Calculated properties

Formula  Symmetry  System  Functional  Remark  Net spin moment of the cell [μB]  Largest spin moment on one atom [μB]
In4AlP5  R3m  Ge substituting for P (site 1 of 5), 5% Ge  GGA-PBE  doubtful  0.467  0.135
Cd3S2Se  P3m1  As on the S site (site 2 of 2), on 1 of 8 sublattice sites  r²SCAN+D3(BJ)-ATM  doubtful: the moment doesn't fit the electron count, so bands are partly filled on this k-mesh  0.778  0.227
Bi2TeI  R-3m  Br substituting for Te, 12.5% Br  optB88-vdW  doubtful  0.000  0.000
HfZr3O8  P-42m  neutral Zr vacancy (site 1 of 2), 24-atom cell  LDA  -  4  0.664